First-principles data

tetragonal Ti2Ag [I4/mmm] was studied in r²SCAN, where its V/N equals 17.1 Å³ per atom.

Within r2SCAN+rVV10, the (001) surface of Cd2TeSe [P-4m2] is found to have a surface formation energy of 0.50 J/m^2.

orthorhombic Sr2AgPb2FeO6 [Pnc2] was studied in r2SCAN+U, where its magnetization M equals 0.00 Bohr magnetons per atom.

Within r2SCAN+rVV10, the (101) surface of chalcopyrite CuGaTe2 [I-42d] is found to have a surface formation energy of 0.57 J/m^2.